Simulation summary

Compound & Symmetry & Case & Method & Remark & Theoretical energy band gap [eV] & experiment \\
\hline
MoIrCo$_2$ & Ama2 & - & r²SCAN & - & 0.00 & - \\
SnHgSe$_2$ & - & 2D slab, parallel-stacked bilayer, Se on top of Se & EV93 & doubtful: the gap is so narrow that the bands may be crossed or inverted & 0.07 & - \\
CuAgAs2S2 & P21/c & 2 + 2 superlattice & r²SCAN & - & 0.00 & - \\
1T-CrTe$_2$ & P-3m1 & - & SCAN+rVV10 & - & 0.00 & - \\
BiTaO$_4$ & I4$_1$/amd & - & DD-RSH-CAM & - & 4.79 & BiTaO4 (phase not stated): band gap 2.6 eV \\
Al & Cmcm & - & HSE & - & 0.00 & Al (Fm-3m): band gap 0 eV (a metal, no gap) \\
Zn2SSe & I-42d & - & GLLB-SC & - & 2.79 & - \\
tetragonal CrB & I41/amd & - & HSE & - & 0.00 & CrB (orthorhombic, Bf type, Cmcm): band gap 0 eV (metallic, no gap) \\
L10 CoNi & - & 1/1 SL & LDA (VWN) & - & 0.00 & - \\
Sr$_2$Ag$_2$Bi$_2$Se$_3$S$_3$ & Pm & 1/1 SL & GW (G0W0 from r2SCAN) & - & 1.66 & - \\
LuSe$_2$ & P4/nmm & - & WC & - & 0.00 & - \\
Zr$_2$Sn$_2$S$_4$Se$_3$Te & P3m1 & 2/2 SL & r2SCAN+rVV10 & - & 0.00 & - \\
YGaCO & P63mc & - & HSE12s & - & 2.50 & - \\
ZrSnO$_4$ & Cmmm & 1/1 SL & HSE & - & 3.95 & - \\
BeMgCdSSe$_2$ & Pmm2 & 1/1 SL & GW (G0W0 from HSE06) & - & 3.24 & - \\
Fe$_2$Co$_2$Al$_3$Si & P4/mmm & 4/4 SL & GGA-PBEsol & - & 0.00 & - \\